First-principles data

At the HLE17 level, NaCa₂InCl₆ (No. 146) shows a CBM effective mass of 1.28 m₀.
At the BEEF-vdW level, Mg₂Cd₃S₂Se₃ (No. 160) shows a CBM effective mass of 0.14 m₀.
According to r2SCAN+D3(BJ), Ag₂ZrCl₆ (No. 148) (remark: doubtful) has a CBM effective mass of 1.66 m₀.
At the DFT (r2SCAN) level, CaAlGeH (No. 156) shows a CBM effective mass of 0.29 m₀.
At the DFT (r2SCAN) level, AlGa₄P₄Sb (No. 160) (remark: doubtful: the gap is so narrow that the bands may be inverted) shows a CBM effective mass of 0.19 m₀.
At the r2SCAN+D3(BJ) level, Be₄CdSSe₄ (No. 44) (remark: doubtful) shows a CBM effective mass of 0.38 m₀.
According to mBEEF, BeInAlSe₂S₂ (No. 5) has a CBM effective mass of 0.27 m₀.
According to DFT-PBEsol, Na2LiPO4 (I-42m) has a CBM effective mass of 0.53 m₀.
At the DFT (r2SCAN) level, CdSbO₂F (No. 11) shows a CBM effective mass of 1.15 m₀.
According to DFT-PBEsol, Al₂Si₂S₅O (No. 8) (remark: doubtful) has a CBM effective mass of 0.59 m₀.
At the DFT (LDA) level, BaHfP2O8 (P-3m1) shows a CBM effective mass of 0.65 m₀.
According to DFT (LDA), Al₆As₅Sb (No. 115) (remark: doubtful) has a CBM effective mass of 0.22 m₀.
At the r2SCAN+D3(BJ) level, FrLuS2 (P63/mmc) shows a CBM effective mass of 0.43 m₀.
At the AM05 level, CdZn₃Sn₂O₈ (No. 166) shows a CBM effective mass of 0.17 m₀.
At the TASK level, NaLiBe₂P₂ (No. 164) (remark: doubtful) shows a CBM effective mass of 0.48 m₀.
At the DFT (r2SCAN) level, MgGeAs₂ (No. 33) shows a CBM effective mass of 0.40 m₀.
According to MS2, CaCP₂ (No. 166) has a CBM effective mass of 0.71 m₀.
At the DFT-PBEsol level, Sr₂LaTaO₆ (No. 12) shows a CBM effective mass of 0.76 m₀.
At the DFT (r2SCAN) level, CsMgSb (No. 129) shows a CBM effective mass of 0.31 m₀.
According to v2-sregTM, Ca₂LaTaO₆ (No. 12) has a CBM effective mass of 0.77 m₀.
At the optB88-vdW level, TaTe₂H (No. 160) shows a CBM effective mass of 0.47 m₀.
According to DFT-PBEsol, KGaO₂ (No. 33) has a CBM effective mass of 0.38 m₀.
According to OFR2, Sr₄SnSe₅ (No. 166) has a CBM effective mass of 0.32 m₀.
According to BEEF-vdW, KVCl₆ (No. 148) (remark: doubtful) has a CBM effective mass of 3.49 m₀.
At the rVV10 level, SiBiSe₃ (No. 162) shows a CBM effective mass of 0.13 m₀.
At the MN15-L level, GaAlBSb3 (Imm2) (remark: doubtful: the gap is so narrow that the bands may be inverted) shows a CBM effective mass of 0.14 m₀.
According to DFT (LDA), CsZnAgSe₂ (No. 67) has a CBM effective mass of 0.23 m₀.
At the hybrid DFT (HSE06) level, Ba₄As₂ClBr (No. 10) (remark: doubtful) shows a CBM effective mass of 0.47 m₀.
According to hybrid DFT (HSE06), NaMgTeI (No. 156) has a CBM effective mass of 0.20 m₀.
At the DFT-PBEsol level, LiScTe₂ (No. 156) shows a CBM effective mass of 0.66 m₀.
According to vdW-DF2, KTlH₂Cl₄ (No. 97) has a CBM effective mass of 0.60 m₀.
According to TM, RbCN (No. 59) (remark: doubtful) has a CBM effective mass of 1.16 m₀.